Within ωB97M-V with measured sublimation enthalpies and rev-vdW-DF2's formation energy of the solid, the reaction TiF4(g) + 7/2 SiHCl3(g) + 4 H2(g) → TiSi2(s) + SiHF3(g) + 1/2 SiF2(g) + 21/2 HCl(g) (remark: this method missed its lab check) is found to have an enthalpy of reaction at 298 K of 6.77 eV.
Within RPBE//rev-vdW-DF2, HI* → H* + I* on N(CH$_3$)$_2$-precovered Mo(110) (4.5 N(CH$_3$)$_2$/nm²) (in-plane cell area 1.12 nm²) (remark: the layer rearranges into a higher form than its reference, and a lower one may exist; any barrier to entering the layer is left out; the saddle is mainly another motion than the bond's breaking) is found to have a TS energy vs. gas-phase reactant of 0.86 eV.
NH$_2$NH on the (111) surface of iridium precovered with 2.9 CH$_2$CHCH$_2$ species per nm² (in-plane cell area 1.03 nm²) was studied in rev-vdW-DF2 (remark: the layer rearranges into a higher form than its reference, and a lower one may exist), where its shortest adsorbate-to-substrate N–Ir bond distance equals 2.11 Å, its N-H bond length of the adsorbed species equals 1.03 Å and its nitrogen–nitrogen bond length in the adsorbate equals 1.45 Å.
The recoil ejection of Al from the surface of clean Al(110) + 6.7 O/nm² (kick along the outward normal to Al, 7 Al-Al and 4 Al-O bonds to the surface, 1.75 Å below the highest atom, 0.90 nm² cell at 0 K) was studied in PBEsol on r2SCAN geometries (remark: the same calculation in r2SCAN missed its lab check on differences between elements' cohesive energies), where its single-point removal energy of neutral Al with no geometry optimization equals 8.85 eV.
Within r2SCAN+rVV10 on rescaled rev-vdW-DF2 geometries, one Ga atom filling a single Co vacancy 3.8 Å beneath the Co/Si-terminated (110) facet of CoSi$_2$ (remark: the same calculation in rev-vdW-DF2 missed its lab check on pure metals) is found to have a substitutional formation energy E$_f$ (μ_Ga from gaseous GaH$_3$ minus 3/2 H$_2$, μ_Co from ferromagnetic solid Co) of 0.67 eV.
Within PBEsol, niobium cluster (n = 2) on a bare TaN(100) substrate in the distorted cubic phase (most stable configuration found, no reaction with the surface) (remark: the same calculation in r2SCAN+rVV10 missed its lab check; a soft, vacancy-free slab, unlike the real crystal) is found to have an E$_f$/atom, referenced to the bulk metal of 1.72 eV.
F at the Σ13 (510)[001] symmetric tilt grain boundary in bcc W (substituting on the most compressed W site, one solute atom per 0.77 nm²) was studied in r2SCAN (remark: this method missed its lab check; the solute relaxes over 1 Å off that site), where its ΔE$_{seg}$ (bulk W substitutional reference, negative = exothermic segregation) equals -1.60 eV.
Within r2SCAN ΔSCF on r2SCAN+rVV10 geometries, a surface O atom (bonded to 3 Zn, and to Zn of the adsorbate; level with the adsorbate-free surface's top heavy atom) beside the adsorbed product of the step O-H* + ZnMe2 → O-ZnMe* + CH4 on hydroxylated w-ZnO(0001) with a bridging OH coverage of 5.6 nm⁻² (adsorbed at an areal density of 0.92/nm²) (remark: its lab check passed, but had no case like this; the slab has an unscreened polarization field; the slab's own field lowers the top's lines by roughly 0.2 eV against the substrate's; the product may have lower forms) is found to have an O 1s BE (vs. E$_{vac}$ of the adsorbate-free surface, one-point calibration to experiment) of 532.71 eV, an O 1s relative binding energy (substrate line set to zero) of -0.56 eV and an O 1s XPS shift due to initial-state effects, measured from the substrate's own peak of -0.51 eV.
Within r2SCAN+rVV10, a gain peak (mostly the symmetric C-H stretch of CH3 bonded to C) in the infrared difference spectrum (after less before, reacting groups only, field normal to the surface, 20 cm-1 line width) of the step O-H* + Hf(MeCp)2Me(OMe) → O-Hf(MeCp)Me(OMe)* + MeCpH on hydroxylated α-cristobalite SiO$_2$(101) (single silanols, 4.9 OH/nm²) (in-plane cell area of 1.6 nm²) (remark: such values missed their lab check in r2SCAN+rVV10; the product may have lower forms) is found to have a ν̃_harm of 3015 cm⁻¹.
Within r2SCAN, a •N≡Ga3 dangling bond with an added F, near the interface of SiO$_2$ on polar-face GaN (1.1 Å from the SiO$_2$/N-face GaN(000$\bar{1}$) interface (interface 2), on the GaN side) (remark: one site in one model; the site was built around H, so may be tight; a lower structure may be missing; the passivant doesn't stay bonded at the defect; the defect moves or rebonds away from this site; not checked against measurements) is found to have a detachment energy of fluorine as a free atom, with the charge state staying at -1 of 1.71 eV and a F binding energy E$_b$ (free-atom reference, positive if bound, E$_F$ at the GaN CBM) of 2.25 eV.
Within r2SCAN, a Zn atom (bonded to 5 O; 3.48 Å from the defect) at interstitial H (charge +1; as a hydroxyl; nearest metals Zn at 2.4 Å, Zn at 2.4 Å, Zn at 2.5 Å, In at 2.7 Å and Zn at 2.7 Å) in amorphous In-Zn oxide (In:Zn = 1:5) (remark: such values missed their lab check; a learned potential made the glass) is found to have a ⁶⁷Zn quadrupolar coupling constant C_Q of -16.5 MHz and an asymmetry parameter of the nuclear quadrupole interaction of 0.44.
a shorted capacitor of polar (Pca21) Hf0.5Zr0.5O2 (001) between N-ended TiN(111) electrodes (8 cation planes thick, ordered alloy, rock-salt TiN strained to fit the film, abrupt single-domain model, polarization counted from cubic fluorite, with 1 O removed for each outermost cation at its top interface, polarized toward the top interface, planes counted from the interface that the polarization points away from) was studied in r2SCAN+rVV10 (remark: not checked against measurements; an electrode reconstructed), where its layer-projected DOS at the Fermi energy, cation layer 7 equals 0.011 per eV per cation and its layer-projected DOS at the Fermi energy, cation layer 8 equals 0.11 per eV per cation.
The ligand transfer F* + Al(CH3)3 → CH3* + AlF(CH3)2, which hands CH3 to a top La atom (originally bonded to 9 F; already with 1 CH3 in place of as many F) on LaF3(0001) (1.33 nm² cell) was studied in rev-vdW-DF2//r2SCAN+rVV10 (remark: not checked against measurements; the ligand ends on another atom), where its ΔE (separated reactants → separated products) equals 0.80 eV and its desorption energy of the product molecule equals 0.77 eV.
A complex of Cl at the O position and N at the O position in baddeleyite (ZrO$_2$) (charge +3, spin 1/2, on the O site with 3 Zr at a mean 2.09 Å and the O site with 3 Zr at a mean 2.09 Å, about C1 symmetry, nucleus: Zr with 7 O at 2.07 to 2.29 Å, 3.02 Å from the atom with the most spin) was studied in PBEsol on HSE06 geometries (remark: the isotropic part lacks core polarization), where its axial hyperfine parameter b of ⁹¹Zr (defined by A∥ = a + 2b) equals -2.21 MHz.
A complex of Mg at the Hf position and an O monovacancy in ferroelectric orthorhombic HfO$_2$ (charge -1, spin 1/2, on the O site with 3 Hf at a mean 2.10 Å, about C1 symmetry, nucleus: O with 4 Hf at 2.06 to 2.25 Å, 5.46 Å from the atom with the most spin) was studied in HSE06 (remark: the electron may be partly the host's own), where its atomic p spin population ρ$_p$ (PAW sphere) equals 0.007 electrons.
Within r2SCAN+rVV10, the etch step *TiF + HF(g) → *TiF-F + H (on 1 O) (HF splitting its H-F bond) on fluorinated rutile TiO2(110), with 5.2 terminal F and 5.2 bridging F per nm² (1.15 nm² cell) (remark: not checked against measurements; sensitive to the slab's thickness; the surface is metastable, as it has a lower form) is found to have a ΔE$_{ads}$ before reaction (negative if bound) of -0.30 eV and a reaction energy referenced to the separated reactants of 0.62 eV.
Within PBEsol + Boltzmann transport with a constant mean free path, VP$_2$ (C2/m, No. 12) (r²SCAN geometry, b < c < a setting) (remark: the same calculation in r2SCAN missed its lab check) is found to have a Hall carrier concentration n$_H$ at 295 K (from the magnitude of the mean R$_H$) of 0.966 ×10²² cm⁻³ and a Hall mobility μ$_H$ at 295 K per nanometer of mean free path of 0.761 cm² V⁻¹ s⁻¹.
gaseous HN3 (name: hydrazoic acid) was studied in binary-encounter-Bethe (BEB) theory on G0W0 levels//ωB97X-D3(BJ) (remark: not checked against measurements), where its σ$_{ion}$ (total, electron impact, 100 eV) equals 5.20 Å², its σ$_{ion}$ (total, electron impact, 200 eV) equals 4.38 Å², its σ$_{ion}$ (total, electron impact, 500 eV) equals 2.69 Å² and its σ$_{ion}$ (total, electron impact, 1000 eV) equals 1.66 Å².
Within r2SCAN+rVV10, a neutral Te atom on P's site in GaP(001)-(2×2), H-covered (dimers with one H each, 1.18 nm² simulation cell) (remark: this method missed its lab check; the dopant has lost some of that site's bonds) is found to have a segregation energy from the ninth atomic layer to the top atomic layer (a threefold site next to one anion) (negative if favourable) of -1.72 eV.
O in fcc Au: grain-boundary diffusion, Σ9 (221)[1$\bar{1}$0] symmetric tilt was studied in RPBE (remark: the same calculation in r2SCAN missed its lab check), where its segregation energy relative to the most stable site in bulk Au (negative = favourable) equals -0.30 eV.
Within r2SCAN, a Zn atom (neighbours O at 1.94, 1.98, 2.13 and 2.14 Å; nearest metal Zn at 2.65 Å; 5.09 Å from the defect) at an O vacancy holding one H (charge 0; as H on metal; the missing O was bonded to 2 Ga and 1 Zn; nearest metals Ga at 1.9 Å, Ga at 2.0 Å, Zn at 3.4 Å, Ga at 3.7 Å and Ga at 3.7 Å) in Ga-Zn-O in the amorphous phase (Ga:Zn at. ratio 1:1) (remark: not checked against measurements; a learned potential made the glass; the isotropic part lacks core polarization; this form is never the stable one in HSE06) is found to have a ⁶⁷Zn isotropic hf coupling of 108 MHz, a smallest-magnitude principal value of the ⁶⁷Zn hyperfine tensor of 100 MHz, an intermediate-magnitude principal value of the ⁶⁷Zn hyperfine tensor of 103 MHz and a ⁶⁷Zn hyperfine principal value (largest in magnitude) of 122 MHz.
The recoil ejection of AlF2 from the surface of AlN(0001) partially F-terminated, 3 F to every 4 top-layer Al (one trajectory at a recoil energy of 18.94 eV, collective outward-normal kick to AlF$_2$ including bridging ligands, 3 Al-N and 2 F-Al surface bonds, Al 1.69 Å below the highest atom, 1.00 nm² cell, 0 K) was studied in r2SCAN molecular dynamics, where its backward pull on the AlF$_2$ unit 7.31 fs into the trajectory equals 7.99 eV/Å, its backward pull on the AlF$_2$ unit 15.2 fs into the trajectory equals 7.76 eV/Å, its backward pull on the AlF$_2$ unit 23.63 fs into the trajectory equals 5.52 eV/Å, its backward pull on the AlF$_2$ unit 35.3 fs into the trajectory equals 3.33 eV/Å, its backward pull on the AlF$_2$ unit 47.17 fs into the trajectory equals 3.26 eV/Å and its backward pull on the AlF$_2$ unit 60.28 fs into the trajectory equals 3.26 eV/Å.
Within rev-vdW-DF2//r2SCAN+rVV10, the reaction ZrH2* + 2 F* → Zr vacancy + ZrH2F2(g) at a top Zr atom (originally bonded to 6 F) on a-ZrF$_4$ (surface area of 1.39 nm² per cell) (remark: not checked against measurements; one site of one small amorphous model) is found to have a ΔE$_{des}$ of the etch product of 2.90 eV.
Within r2SCAN, chlorine interstitial (Cl_i) in amorphous Ga-Zn oxide with Ga:Zn = 1:2 (mean over sites, E$_F$ = E$_c$, versus ½Cl$_2$) (remark: a learned potential made the glass; not checked against measurements) is found to have a ΔE$_f$ (charge -1) of -1.67 eV.
An ordered monolayer of the carboxylic acid C12H22O2 (R-COOH → RCOO* + ½ H2, R = undec-10-enyl) on pristine Ta(110) (molecules packed at 4.35 per nm², 1 to a cell) was studied in rev-vdW-DF2 (remark: this kind of calculation missed its lab check; a carboxylate has bent over, and binds through its carbon too), where its film thickness from the topmost atom of the uncoated substrate to the topmost atom of the monolayer, ignoring hydrogen equals 13.0 Å.
Within r2SCAN, a complex of Cd at the Ga position and Sn at the Ga position in wurtzite GaN (P6$_3$mc, No. 186) (in the q = 0 charge state) is found to have a net Bader charge of one nitrogen atom located 1.3 Å from the centre of the defect of -1.58 e, a net Bader charge of one nitrogen atom located 2.2 Å from the centre of the defect of -1.59 e, a 2-atom average of the N net atomic charge (Bader) at 2.7 Å from the defect center of -1.58 e, a 2-atom average of the N net atomic charge (Bader) at 3.2 Å from the defect center of -1.60 e, a net Bader charge of one gallium atom located 3.6 Å from the centre of the defect of 1.62 e and a net Bader charge of one nitrogen atom located 3.6 Å from the centre of the defect of -1.59 e.
The O atom (of those within 4 Å) whose 1s level changes most at an O vacancy (charge +2) in amorphous In-Ga-Zn-O (In:Ga:Zn = 3:1:2) was studied in HSE06 on r2SCAN geometries (remark: such values missed their lab check; a learned potential made the glass; some sites aren't minima in HSE06; some sites include a lasting rearrangement of the glass), where its average absolute ¹⁷O quadrupole coupling constant C_Q for 29 sites equals 3.66 MHz, its unsigned ¹⁷O QCC (C_Q), min. over 29 sites equals 1.17 MHz, its max abs(C_Q) of ¹⁷O over 29 sites equals 6.38 MHz, its standard deviation (1σ) of the magnitude of the ¹⁷O quadrupolar coupling constant C_Q over 29 sites equals 1.29 MHz, its ¹⁷O NQCC magnitude abs(C_Q), averaged over the 6 sites where it is bonded to 2 In, 1 Ga and 1 Zn equals 3.43 MHz and its ¹⁷O NMR quadrupolar coupling magnitude abs(C_Q), averaged over the 5 sites with 2 O–In and 2 O–Zn bonds each equals 2.47 MHz.
Within HSE06 on r2SCAN geometries, a Ga atom (bonded to 4 O; 3.16 Å from the defect) at an O vacancy holding one H (charge +1; as H on metal; the missing O was bonded to 3 Ga; nearest metals Ga at 1.9 Å, Ga at 1.9 Å, Ga at 2.2 Å, Ga at 3.2 Å and Ga at 3.4 Å) in a-Ga$_2$O$_3$ (remark: such values missed their lab check; a learned potential made the glass) is found to have a quadrupole interaction constant C_Q of the ⁷¹Ga nucleus of 27.0 MHz.
Within HISS, the O interstitial near the interfaces of a ZrO$_2$/SiO$_2$/Si(001) gate stack (2.4 Å into the amorphous SiO2 from interface 3, the second interface of SiO2 with ZrO2, bonded to 2 Si at charge 0, bonded to 2 Si at charge -2, Fermi level at the VBM of Si, against O2 molecules) (remark: one site in one model; the defect moves or rebonds away from this site; not checked against measurements) is found to have a ΔE$_f$, charge state 0 of 0.92 eV.
Within ωB97M-V//ωB97X-D3(BJ), the reaction of gaseous SiH$_2$F$_2$ with SiH$_4$ to give two molecules of SiH$_3$F (remark: not checked against measurements) is found to have a ΔH$_{rxn}$ at 298 K of 27.4 kJ mol⁻¹, a ΔG$_r$ at 1 bar and 100 °C of 23.7 kJ mol⁻¹, a ΔG$_r$ at 1 bar and 200 °C of 22.8 kJ mol⁻¹, a ΔG$_r$ at 1 bar and 300 °C of 21.9 kJ mol⁻¹ and a ΔG$_r$ at 1 bar and 400 °C of 21.1 kJ mol⁻¹.
Within PBEsol ΔSCF on r2SCAN+rVV10 geometries, an F atom (bonded to Si of the surface; one of 2 alike) of reacted SF6 (split into F4S (with no bond to the surface) and 2 × F (on Si)) on F-terminated Si(100)-(2×1) (one F per dimer atom) (adsorbed at an areal density of 0.85/nm²) (remark: not checked against measurements; other products may be lower) is found to have a F 1s binding energy shift relative to F bonded to S in gas-phase SF$_6$ of -2.72 eV.
An O vacancy (charge -2; 3.0 Å into the orthorhombic Hf0.5Zr0.5O2 from the interface; nearest its centre are Zr at 1.7 Å, Hf at 2.1 Å and Zr at 2.3 Å) in a stack of orthorhombic-phase (100) Hf$_{0.5}$Zr$_{0.5}$O$_2$ on top of a-SiO$_2$ was studied in PBEsol on HSE06 geometries (remark: atoms' shifts narrowly missed their lab check; one small model of the interface; the alloy is an ordered stand-in), where its initial-state contribution to the defect-induced Zr 3d binding-energy shift of an atom 1.7 Å from the defect's center equals -1.03 eV, its initial-state contribution to the defect-induced Hf 4f binding-energy shift of an atom 2.1 Å from the defect's center equals -0.37 eV, its initial-state contribution to the defect-induced Zr 3d binding-energy shift of an atom 2.3 Å from the defect's center equals -0.89 eV, its initial-state contribution to the defect-induced Hf 4f binding-energy shift of an atom 2.4 Å from the defect's center equals -0.86 eV, its initial-state contribution to the defect-induced O 1s binding-energy shift of an atom 2.5 Å from the defect's center equals -0.45 eV and its defect-induced chemical shift of the oxygen 1s binding energy (initial state, one atom, lower-valued of 2 environments at 2.6 Å from the defect centre) equals -0.53 eV.